Formula & Space group & System & Theory & Specific surface energy [J/m2] \\
\hline
ZrMoGe & Pnma & (101) face & r2SCAN meta-GGA & 2.13 \\
TiSn4O10 & P-1 & (112) face & r2SCAN+rVV10 & 1.31 \\